r2SCAN run on GaP (F-43m), Ga-site As in the core of the 30° Ga-core Shockley partial, Burgers vector 1/6⟨112⟩, line along ⟨110⟩, glide plane (111), core structure: glide set, with its core atoms paired along the line, one defect per 15.4 Å of line finished: shortest interatomic distance to As at the core in charge state +2 = 2.31 Å, Loewdin partial charge of the arsenic atom at the dislocation core, for overall defect charge +2 = 0.28 e, lowest-energy site to core center distance (q = +2) = 0.8 Å, ΔV/V (Voronoi) of its most favorable site in the clean core (q = +2) = 1.2 %